Calculated properties

formula & space group & system & theory & remark & result & measured \\
\hline
tetragonal BaMgCu & #129 & (100) slab, 6.5 Å thick film & PET-MAD-S 1.6 (machine-learned potential) & - & γ_surf 0.67 J/m^2 & - \\
Ta2BSe2 & - & substitutional S on the Se site (S_Se) in a sheet, 1 in every 14 substituted & hybrid DFT (HSE06) & doubtful & workfunction 5.28 eV & - \\
monoclinic VMo4 & #12 & (010) slab, 4.4 Å thick film & rMS-RPBEl & - & mean density of states in a window of roughly ±0.2 eV centred on E_F 1.183 states/eV per atom & - \\
ramsdellite TiO2 & Pnma & Te substituting for Ti, 1 in 16 & r2SCAN0 & - & calculated largest eigenvalue gap in the neighborhood of the Fermi level 3.886 eV; calculated highest occupied to lowest unoccupied eigenvalue gap 3.886 eV & undoped TiO2 (tetragonal): band gap = 3.05 eV \\
monoclinic BiIn3S6 & #11 & - & DFT (r2SCAN) & - & atomic volume 24.1 Å3/atom & - \\
VCu2 & P6/mmm & (10-10) surface, 10.7 Å film & hybrid DFT (HSE06) & - & workfunction 5.06 eV & - \\
L10 CoPt & #123 & substitutional Pb on the Co site (Pb_Co), 1 in every 16 substituted & DFT-PBEsol & - & mean density of states in a window of roughly ±0.4 eV centred on E_F 1.119 states/eV per atom; electron spin polarization in an energy window around E_F -59.11 %; maximum atom-resolved spin moment 1.921 μ_B & - \\
rhombohedral AgCl & #160 & (11-20) slab, 6.3 Å thick film & PET-OMAD-S (machine-learned potential) & - & γ_surf 0.06 J/m^2 & - \\
rhombohedral Sr2AuN & #166 & (11-20) slab, 5.7 Å thick film & DFT (r2SCAN) & doubtful: the gap is so narrow that the bands may be crossed or inverted & calculated direct band gap 0.207 eV & - \\
tetragonal Cs3Ag2Cl3IBr & #119 & - & DFT-PBEsol & - & formation enthalpy -1.33 eV/atom & - \\
tetragonal LaNiBN & #129 & (100) slab, 3.7 Å thick film & MACE-MPA-0 (machine-learned potential) & - & γ_surf 1.21 J/m^2 & - \\
monoclinic ordered Ga0.7Al0.3 & #12 & (100) slab, 22.2 Å thick film & SOGGA & doubtful: it includes the strain energy of another functional's geometry & γ_surf 0.95 J/m^2 & - \\
Pd3Au2In2Sn & R3m & (11-20) surface, 11.1 Å film & GAM & doubtful: it includes the strain energy of another functional's geometry & γ_surf 0.32 J/m^2 & - \\
rhombohedral CoPt4 & #166 & - & DFT (r2SCAN) & - & calculated energy gap 0.00 eV & - \\
rhombohedral AuBi2Te & #166 & (11-20) slab, 8.3 Å thick film & DFT (r2SCAN) & - & workfunction 4.44 eV & - \\
monoclinic In5N2PAs2 & #8 & substitutional Sn on the As site (Sn_As), 1 in every 6 substituted & DFT (r2SCAN) & - & ΔE_sub 1.73 eV & - \\